| Crystal | Space group | System | Method | Remark | Result |
|---|---|---|---|---|---|
| an N dangling bond (backed by two Si) near the interface of Si3N4 on Si(001) | - | 3.3 Å into the amorphous Si3N4 from interface 2 | HSE06 hybrid DFT | one site in one model; shallow levels aren't counted | defect charge stable across the Si bandgap -1 e |
| monoclinic zirconium(IV) oxide | - | S_O defect, charge -1, spin 1/2, on the O site with 3 Zr at a mean 2.09 Å, about C1 symmetry, nucleus: Zr with 7 O at 2.03 to 2.32 Å, 4.0 Å from the atom with the most spin | PBEsol on HSE06 geometries | hardly checked against measurements for such a metal; much of the isotropic part may be the PAW potential's error; the isotropic part is numerically unsure by about 3 MHz; the orbital term is left out, and may be large; the isotropic part lacks core polarization | a_iso(⁹¹Zr) 2.50 MHz |
| elementary step H₂O* → OH* + H* on C₆H₆-covered Mo(321) with 1.2 preadsorbed C₆H₆ per nm² | - | periodic surface cell of 1.67 square nanometres | harmonic transition-state theory on rev-vdW-DF2 | this method missed its lab check on clean surfaces' barriers | log10(k1/s⁻¹), forward step, T = 200 °C 9.8; log10(k1/s⁻¹), forward step, T = 300 °C 10.4; log10(k1/s⁻¹), forward step, T = 400 °C 10.7; log10 of the site-normalized backward rate constant in s⁻¹ at unit coverages, 300 °C -4.4 |
| AlN | P63mc | recoiling Al atom, wurtzite structure, bonded to 4 N, 192-atom cell at 0 K, kicked about 3° off [000-1], 69° from pointing at a bonded neighbour, on a line that passes 0.2 Å from the N atom 3.1 Å ahead, one trajectory after a recoil of 106 eV | RPBE on r²SCAN geometries | not checked against measurements | trajectory's peak potential energy above that of the defect-free crystal 68.73 eV |
| a-In-Ga-O (cation ratio In:Ga = 2:1) | - | Ga atom (bonded to 5 O at 1.84 to 2.08 Å), no defects, quench #6 | r2SCAN meta-GGA | such values missed their lab check; a learned potential made the glass | nuclear quadrupole coupling constant C_Q of ⁷¹Ga 10.2 MHz; asymmetry ηQ of the quadrupole coupling tensor 0.77 |
| zincblende GeSi | - | Crᵢ defect, ordered cell, 1 × 10²⁰ defects per cm³, each with charge +1 and 5 unpaired electrons, no phonon scattering by free carriers | HSE06 (partly with r²SCAN force constants) + T-matrix and Boltzmann transport | the same calculation in r2SCAN missed its lab check on dopants that give free carriers; leaves out scattering by the defect's spin or reorientation; the real, disordered material conducts heat much less well | phonon thermal conductivity at room temperature with mean free paths limited to 20 nm by boundary scattering 8.51 W/m·K; phonon thermal conductivity at room temperature with mean free paths limited to 100 nm by boundary scattering 18.5 W/m·K; phonon thermal conductivity at room temperature with mean free paths limited to 1000 nm by boundary scattering 35.8 W/m·K |
| Pt (platinum) | Fm3̄m | freestanding 1.13-nm-thick (111)-oriented thin film, 5 layers of atoms, upper face decorated with ordered oxygen adatoms (7.5 nm⁻²), J ∥ [101̄], T = 300 K | PBEsol + non-self-consistent spin-orbit coupling | not checked against measurements | width-normalized ballistic conductance 14.4 G₀/nm; conductance per unit cross-section in the ballistic limit 0.984 ×10¹⁵ S/m²; specific ballistic conductance (G/A) divided by its bulk value 0.558; fraction of bulk conductivity at the same constant scattering time 0.349; G_bal/G_bal,clean along the same crystal direction 0.627 |
| InGaZnO₄ (indium gallium zinc oxide) | - | O recoil, layered, Ga/Zn-ordered structure, axes b < a < c, bonded to 3 In and 1 Zn, 182-atom cell at 0 K, kicked about 3° off [010], 43° from pointing at a bonded neighbour, on a line that passes 0.2 Å from the O atom 3.3 Å ahead, one trajectory after a recoil of 14.3 eV | r²SCAN molecular dynamics | may be off, as a trajectory didn't conserve energy well | PKA kinetic energy at t = 313.12 fs 0.07 eV; PKA kinetic energy at t = 470.62 fs 0.01 eV |
| wurtzite AlN(0001) capacitor with Ru(0001) electrodes under short-circuit boundary conditions | - | 8 cation planes thick, hcp Ru strained to fit the film, abrupt single-domain model, with 1 N added for each outermost cation at its top interface, polarized toward the top interface | PBEsol with a finer k-mesh on r²SCAN+rVV10 geometries | the same calculation in HSE06 missed its lab check | conduction-band offset from the electrode Fermi level (P away from the interface) 2.63 eV; electron barrier height for polarization directed toward the interface 2.70 eV; hole barrier height for polarization directed away from the interface 1.60 eV; depth of the valence-band maximum below the electrode Fermi level (P toward the interface) 1.52 eV |
| pristine Ag(111) | - | ordered monolayer of the sulfonic acid C18H38O3S (R-SO3H → RSO3* + ½ H2, R = octadecyl), grafting density 3.97 molecules/nm², 2 per simulation cell | BEEF-vdW on rev-vdW-DF2 geometries | this kind of calculation missed its lab check; such changes were mostly too negative | WF shift vs. uncoated substrate -0.80 eV |
| LiRh₃ | Imm2 | (011) single crystal, transport along [100], fully diffuse surface scattering (p = 0) | r²SCAN + a Boltzmann size-effect model | not checked against measurements; its bulk resistivity comes from a calculation that missed its lab check | 295 K resistivity of a square nanowire, 5 nm × 5 nm cross-section 12.0 μΩ·cm; 295 K resistivity of a square nanowire, 10 nm × 10 nm cross-section 9.79 μΩ·cm; 295 K resistivity of a square nanowire, 20 nm × 20 nm cross-section 8.62 μΩ·cm |
| free-standing wurtzite (P6_3mc) GaN(0001) slab with 6 cation layers | - | 3 H⁺ on the negative surface balanced by as many OH⁻ on the positive surface, adsorbed in a 35 Å² (2×2) cell | r²SCAN+rVV10 | not checked against measurements | in-plane surface stress τ in the direction of the 6.37 Å cell vector (positive in tension) 1.89 N/m; surface stress σs perpendicular to the 6.37 Å cell vector (negative if compressive) 1.33 N/m; absolute in-plane shear surface stress parallel to the 6.37 Å cell edge 0.00 N/m |
| the reaction SiH2I2* → SiH2I* + I* on Si-terminated tetragonal MoSi2(112) precovered with 14.5 F per nm² | - | 1.24 nm² cell | harmonic transition-state theory on rev-vdW-DF2 | this method missed its lab check on clean surfaces' barriers; the surface itself rearranges; an adsorbed state may be short-lived; the layer has a lower arrangement that the search missed; the layer rearranges into a higher form than its reference, and a lower one may exist; may include a further rebuilding of the surface; only an estimate, as no saddle converged | log10(k1/s⁻¹), forward step, T = 200 °C -37.3; log10(k1/s⁻¹), forward step, T = 300 °C -28.7; log10(k1/s⁻¹), forward step, T = 400 °C -22.7 |
| aqueous conversion of [MoO2(C6H4O2)(C6H5O2)(H2O)]⁻ (distorted octahedral, singlet, ligand bound by 3 phenolic O, protonated at phenolic O) to [MoO2(C6H4O2)(C6H5O2)]⁻ (trigonal bipyramidal, singlet, ligand bound by 3 phenolic O, protonated at phenolic O) | - | balanced by liquid water; ligand, in any protonation state: catecholate | r²SCAN-D4/SMD//B3LYP-D4 with no outer waters | not checked against measurements | standard Gibbs energy change at 25 °C 1.2 kJ mol⁻¹ |
| AlAs | F-43m | in tension along [210], other stresses relaxed | DFT (PBEsol) | - | true tensile stress σ at ε = 1% 0.90 GPa; true tensile stress σ at ε = 2.5% 2.26 GPa; true tensile stress σ at ε = 5% 4.48 GPa; true tensile stress σ at ε = 7.5% 6.60 GPa; true tensile stress σ at ε = 10% 8.56 GPa; true tensile stress σ at ε = 12.5% 10.3 GPa |
| pristine InP (110) facet | - | adsorbed product of the step Ti(NMe2)4 → Ti(NMe2)3* + NMe2*, adsorbed at an areal density of 0.68/nm² | r²SCAN on r²SCAN+rVV10 geometries | the product may have lower forms | adsorbate-induced VL shift vs. the surface before adsorption -1.10 eV |
| α-cristobalite SiO2(101) with 4.9 single silanols per nm² | - | band of the symmetric C-H stretch of CH3 bonded to O (3 modes per cell) at the reacting site before the step O-Hf(OMe)3* + H2O → O-Hf(OH)(OMe)2* + MeOH (earlier: Hf(OMe)4 monomer binds at O-H and loses OMe as MeOH), 1.6 nm² cell | DFT (PBEsol) | not checked against measurements; rough, from few k-points | absolute IR intensity A per cell (E ∥ surface, both directions summed) 140 km/mol |
| initial TS of Si–Si bond oxidation in Si(SiH₃)(OH)₂–SiH₃ (silicon cluster model) by H₂O₂ in aqueous solution | - | 2 further explicit waters, etchant at 1 mol/L, multistep oxidation; at this point: Si-O forms and 2 H transfers | B3LYP-D4/C-PCM | - | Si–Si(leaving group) distance 2.363 Å; magnitude of the imaginary vibrational frequency 508 cm⁻¹; d(Si–O) of the forming bond 1.875 Å; attack angle relative to the bond to the leaving group 91 deg |
| 2H-tungsten(IV) selenide | - | v_Se defect, total magnetization (μB): 0 for q = 0, 1 for q = -1 | HSE06 hybrid DFT | such values missed their lab check | relaxation energy in charge state 0, from the equilibrium geometry of charge state -1 0.11 eV; dimensionless Huang–Rhys coupling constant S for the defect relaxing in charge state 0 from its charge -1 geometry 8.2; effective phonon energy ħΩ in charge state 0, along the 0/-1 configuration coordinate 14 meV; relaxation energy in charge state -1, from the equilibrium geometry of charge state 0 0.12 eV; dimensionless Huang–Rhys coupling constant S for the defect relaxing in charge state -1 from its charge 0 geometry 8.5; effective phonon energy ħΩ in charge state -1, along the 0/-1 configuration coordinate 14 meV |
| elementary step Al(CH₃)₃* → Al(CH₃)₂* + CH₃* over the Al termination of RuAl(100) in the presence of preadsorbed ruthenium (22.3 atoms/nm²) | - | periodic surface cell of 1.07 square nanometres | harmonic transition-state theory on rev-vdW-DF2 | this method missed its lab check on clean surfaces' barriers; the program warned about an electronic state; an adsorbed state may be short-lived; the surface itself rearranges; the layer rearranges into a lower form than its reference; the layer has a lower arrangement that the search missed; the layer is metastable; no saddle was found on the path | log10 of the site-normalized backward rate constant in s⁻¹ at unit coverages, 300 °C 7.7 |
| BH₃/Rh(100) adsorption system | - | - | rev-vdW-DF2 | this method missed its lab check on binding energies | free energy of adsorption with harmonic vibrational contributions at 200 °C and 10 Pa -1.83 eV; free energy of adsorption with harmonic vibrational contributions at 300 °C and 10 Pa -1.59 eV; free energy of adsorption with harmonic vibrational contributions at 400 °C and 10 Pa -1.35 eV |
| amorphous In-Ga oxide (In:Ga = 1:1) | - | O atom (bonded to 1 In and 2 Ga; 2.08 Å from the defect) at an O vacancy holding two H (charge +2; as one H on metal and a hydroxyl; the missing O was bonded to 2 In and 1 Ga; nearest metals Ga at 1.8 Å, In at 2.3 Å, In at 2.9 Å, In at 3.7 Å and Ga at 3.7 Å) | r2SCAN meta-GGA | not checked against measurements; a learned potential made the glass; without the cell's charged background, about 0.2 eV higher per unit of positive charge; with the core hole its sign may differ | initial-state O 1s core-level binding energy shift relative to the O average in the defect-free film 0.30 eV; O 1s binding energy shift without final-state effects, relative to the same atom in the absence of the defect 0.33 eV |
| the aqueous cleavage of the In-O bond of In(OH)2(H2O)-OZn(OH)(H2O)2 (a cluster model of an oxide of In, Ga, Zn or Sn, such as IGZO or ITO) by F⁻ | - | 3 further explicit waters, etchant at 1 mol/L, a path on which the metal first binds the new group | r²SCAN-D4/SMD//B3LYP-D4 | this method missed its lab check; the metal has fewer neighbors than in many solids, so may react far more easily than its film; the metal may hold too few waters; ωB97M-V's barriers on metals are below measured ones; forms with a further bridge, which can be much lower, were left out | maximum Gibbs energy rise from the reactants or any minimum to a later transition state at 25 °C 32.3 kJ mol⁻¹; log10 k (Eyring, per bond, k in s⁻¹, 25 °C, 1 M etchant) 7.1 |
| 5-atom palladium cluster on the (111) surface of iridium | - | most stable configuration found, no reaction with the surface | RPBE | the same calculation in r2SCAN+rVV10 missed its lab check; this method wrongly makes the bulk metal magnetic | excess energy per atom relative to the bulk metal 0.00 eV |
| a-InGaZnO (In:Ga:Zn = 2:1:3) | - | In atom (bonded to 5 O at 2.09 to 2.25 Å), no defects, quench #4 | r2SCAN meta-GGA | such values missed their lab check, which had only other elements; a learned potential made the glass; the sign means little, as η is near 1 | C_Q (e²qQ/h) of ¹¹⁵In 159 MHz; asymmetry ηQ of the quadrupole coupling tensor 0.93 |
| bare Ru(0001) | - | ordered monolayer of the thiol C6HF5S (R-SH → RS* + ½ H2, R = pentafluorophenyl) | rev-vdW-DF2 | not checked against measurements; a small difference, which magnifies errors; at one density or more, a ring has leant over, and binds through its carbons | reaction energy per additional molecule as coverage goes from 2.65 to 3.17 nm⁻² (negative if favourable) -1.8 eV; reaction energy per additional molecule as coverage goes from 3.17 to 3.97 nm⁻² (negative if favourable) -1.3 eV |
| Si dangling bond (backed by three Si) with added S near the interface of SiO2 on Si0.75Ge0.25(001) strained to Si | - | depth in Si₀.₇₅Ge₀.₂₅ = 0.8 Å, relative to interface 2 | r2SCAN meta-GGA | one site in one model; the site was built around H, so may be tight; a lower structure may be missing; the passivant also bonds to other atoms; the defect moves or rebonds away from this site; not checked against measurements | passivation reaction energy (negative if exothermic) exchanging atoms with orthorhombic S8 (Fermi level at mid-gap of Si0.75Ge0.25) -0.66 eV; passivation reaction energy (negative if exothermic) from H2S, releasing H2 (Fermi level at mid-gap of Si0.75Ge0.25) -0.38 eV |
| gas-phase formation of WO(NH₂)₃F and HF from WO(NH₂)₂F₂ and NH₃ by protonolysis | - | - | ωB97X-D3(BJ) | - | R_W–F (reacting bond in reactant 1) 1.96 Å; Mayer bond order of the first reactant's reacting tungsten–fluorine bond 0.77; Hirshfeld charge of W in the first reactant 0.84 e; bond distance d(H–N) (reactant 2, reacting bond) 1.01 Å; H-N Mayer BO (reacting bond, reactant 2) 1.00 |
| surface-bound CH₃CCH₃ on aluminum-terminated Ni₂Al₃(101̄1) | - | - | r²SCAN+rVV10//rev-vdW-DF2 | the same calculation in rev-vdW-DF2 missed its lab check | formation energy with CH₄(g) and H₂(g) as reference states 1.90 eV |
| a-Ga-Zn-O (cation ratio Ga:Zn = 1:1) | - | O atom (bonded to 3 Ga at 1.84 to 2.01 Å), no defects, quench #4 | HSE06 on r²SCAN geometries | such values missed their lab check; a learned potential made the glass | C_Q(¹⁷O) 5.21 MHz |
| NiAl (nickel monoaluminide) | Pm3̄m | Re_Al defect, rich limits from the elemental reference phases or the onset of spontaneous vacancy formation, neglecting secondary compound phases | PBEsol on r²SCAN geometries | not checked against measurements | solution energy of Re under Ni-rich conditions, relative to bulk Re 1.31 eV; solution energy of Re under Al-rich conditions, relative to bulk Re 2.43 eV |
| gas-phase dissociative electron attachment e⁻ + Si(OMe)3(dmae) → Si(OMe)2(dmae) + OCH3⁻ | - | dmae: 2-dimethylaminoethoxo | PBE0-D3(BJ)//ωB97X-D3(BJ) | not checked against measurements | thermochemical reaction threshold ΔE(0 K) 3.44 eV |